Calculated properties

r2SCAN+rVV10 gives the reaction Si-C + NH3 → Si-NH2 + H-C of one molecule with one Si-C bond in a-SiBCN (8 at.% H, Si28B24N54C8H10 supercell) (single typical site: bond length 1.81 Å, Si under attack with 2 N and 2 C neighbors, departing C with 2 B and 2 Si neighbors and angles to the bond of 81°, 104° and 132°) (remark: this method missed its lab check on reaction energies; the glass is a bond-switching model; other bonds change too; this glass's gap and easiest reactions may be those of defects; the attacked bond doesn't fully break) a ΔG_rxn (25 °C, each gas at 1 bar) of 3.44 eV, a ΔG_rxn (400 °C, each gas at 1 bar) of 4.06 eV and a ΔG_rxn (900 °C, each gas at 1 bar) of 4.85 eV.
r2SCAN+rVV10 predicts that the reaction Ti-O + HF → Ti-F + H-O of one molecule with one Ti-O bond in TiO2 (amorphous) (attack at the Ti of one TiO6 unit, 1.95 Å bond taken as typical, leaving O shared by 3 Ti at 107° and 135° to this bond) (remark: this method missed its lab check on reaction energies; a learned potential made the glass; other bonds change too; the search is unsure in glasses with a metal; the molecule splits at another bond first; the attacked bond doesn't fully break) has a ΔG_rxn (25 °C, each gas at 1 bar) of 0.56 eV, a ΔG_rxn (400 °C, each gas at 1 bar) of 1.16 eV and a ΔG_rxn (900 °C, each gas at 1 bar) of 1.93 eV.
r2SCAN+rVV10 predicts that the reaction Si-O + H2 → Si-H + H-O of one molecule with one Si-O bond in porous methylated silica glass (SiCOH) containing two CH3 groups per three Si (modeled by Si27C18O45H54) (single site chosen for a low-energy TS and product: bond length 1.64 Å, Si under attack bound to 3 O and 1 C, departing O bound to 2 Si with a bond angle of 128°) (remark: this method missed its lab check on reaction energies; the glass is a bond-switching model) has a ΔG_rxn (25 °C, each gas at 1 bar) of 1.47 eV, a ΔG_rxn (400 °C, each gas at 1 bar) of 1.92 eV and a ΔG_rxn (900 °C, each gas at 1 bar) of 2.52 eV.
r2SCAN+rVV10 predicts that the reaction Si-O + HF → Si-F + H-O of one molecule with one Si-O bond in amorphous Si2N2O (at one 1.63 Å bond picked for a low transition state, with the attacked Si bonded to 3 O and 1 N, and the leaving O to 2 Si at an angle of 120° to the bond) (remark: this method missed its lab check on reaction energies; a learned potential made the glass; the attacked bond doesn't fully break) has a ΔG_rxn (25 °C, each gas at 1 bar) of -0.56 eV, a ΔG_rxn (400 °C, each gas at 1 bar) of 0.03 eV and a ΔG_rxn (900 °C, each gas at 1 bar) of 0.79 eV.
r2SCAN+rVV10 predicts that the reaction Al-N + NH3 → Al-NH2 + H-N of one molecule with one Al-N bond in amorphous AlN (at one 1.86 Å bond picked for a low transition state, with the attacked Al bonded to 4 N, and the leaving N to 4 Al at angles of 86°, 107° and 162° to the bond) (remark: this method missed its lab check on reaction energies; a learned potential made the glass; other bonds change too; the search is unsure in glasses with a metal; the attacked bond doesn't fully break) has a ΔG_rxn (25 °C, each gas at 1 bar) of 0.27 eV, a ΔG_rxn (400 °C, each gas at 1 bar) of 0.93 eV and a ΔG_rxn (900 °C, each gas at 1 bar) of 1.76 eV.
r2SCAN+rVV10 predicts that the reaction Si-O + H2O → Si-OH + H-O of one molecule with one Si-O bond in MgSiO3 (amorphous) (at one 1.71 Å bond selected for low product energy, attacked Si coordinated by 4 O, leaving O by 2 Si and 1 Mg, its other bonds at 112° and 112° to the breaking bond) (remark: this method missed its lab check on reaction energies; a learned potential made the glass; other bonds change too; the search is unsure in glasses with a metal; counted from a lower form of the glass) has a ΔG_rxn (25 °C, each gas at 1 bar) of -0.40 eV, a ΔG_rxn (400 °C, each gas at 1 bar) of 0.25 eV and a ΔG_rxn (900 °C, each gas at 1 bar) of 1.07 eV.
r2SCAN+rVV10 predicts that the reaction Si-H + H2O → Si-OH + H2 of one molecule with one Si-H bond in non-crystalline SiC hydrogenated to 42 at.% H (cell formula Si40C44H60) (for one 1.49 Å bond picked to give a low-energy transition state, where H bonded to 1 Si is displaced from a four-coordinate Si (H at 1.49 Å, C at 1.85, 1.93 and 1.97 Å)) (remark: this method missed its lab check on reaction energies; the glass is a bond-switching model) has a reaction Gibbs energy including by-product desorption to the gas phase at 25 °C and 1 bar of each gas of -1.00 eV, a reaction Gibbs energy including by-product desorption to the gas phase at 400 °C and 1 bar of each gas of -0.88 eV and a reaction Gibbs energy including by-product desorption to the gas phase at 900 °C and 1 bar of each gas of -0.76 eV.
r2SCAN+rVV10 predicts that the reaction Si-O + NH3 → Si-NH2 + H-O of one molecule with one Si-O bond in fluorosilicate glass (SiOF) with 7% F (modelled as Si36F8O68) (at one 1.62 Å bond picked as typical, with the attacked Si bonded to 4 O, and the leaving O to 2 Si at an angle of 142° to the bond) (remark: this method missed its lab check on reaction energies; the glass is a bond-switching model) has a ΔG_rxn (25 °C, each gas at 1 bar) of 1.37 eV, a ΔG_rxn (400 °C, each gas at 1 bar) of 1.98 eV and a ΔG_rxn (900 °C, each gas at 1 bar) of 2.74 eV.
r2SCAN+rVV10 predicts that the reaction Si-N + NH3 → Si-NH2 + H-N of one molecule with one Si-N bond in Si3N4 (amorphous) (attack at the Si of one SiN4 unit, 1.74 Å bond taken as typical, leaving N shared by 3 Si at 109° and 130° to this bond) (remark: this method missed its lab check on reaction energies; a learned potential made the glass; other bonds change too; the attacked bond doesn't fully break) has a ΔG_rxn (25 °C, each gas at 1 bar) of 2.20 eV, a ΔG_rxn (400 °C, each gas at 1 bar) of 2.88 eV and a ΔG_rxn (900 °C, each gas at 1 bar) of 3.75 eV.
r2SCAN+rVV10 predicts that the reaction Si-O + H2S → Si-SH + H-O of one molecule with one Si-O bond in SiO2 (amorphous) (for one 1.64 Å Si–O bond chosen for its low-energy transition state, attacked Si coordinated by 4 O, leaving O by 2 Si, Si–O–Si angle 128°) (remark: this method missed its lab check on reaction energies; a learned potential made the glass) has a ΔG_rxn (25 °C, each gas at 1 bar) of 0.82 eV, a ΔG_rxn (400 °C, each gas at 1 bar) of 1.40 eV and a ΔG_rxn (900 °C, each gas at 1 bar) of 2.13 eV.
r2SCAN+rVV10 gives the reaction Si-N + NH3 → Si-NH2 + H-N of one molecule with one Si-N bond in Si-rich a-SiN:H with 13 at.% H (Si52N56H16 model) (at one 1.75 Å bond picked for a low transition state, with the attacked Si bonded to 3 N and 1 Si, and the leaving N to 1 H and 2 Si at angles of 109° and 123° to the bond) (remark: this method missed its lab check on reaction energies; the glass is a bond-switching model; the attacked bond doesn't fully break) a ΔG_rxn (25 °C, each gas at 1 bar) of 0.13 eV, a ΔG_rxn (400 °C, each gas at 1 bar) of 0.74 eV and a ΔG_rxn (900 °C, each gas at 1 bar) of 1.51 eV.
r2SCAN+rVV10 gives the reaction Si-O + NH3 → Si-NH2 + H-O of one molecule with one Si-O bond in phosphosilicate glass with one P to eight Si (modelled as Si32P4O74) (at one 1.6 Å bond picked as typical, with the attacked Si bonded to 4 O, and the leaving O to 2 Si at an angle of 161° to the bond) (remark: this method missed its lab check on reaction energies; the glass is a bond-switching model; other bonds change too; the attacked bond doesn't fully break) a ΔG_rxn (25 °C, each gas at 1 bar) of 1.33 eV, a ΔG_rxn (400 °C, each gas at 1 bar) of 1.98 eV and a ΔG_rxn (900 °C, each gas at 1 bar) of 2.81 eV.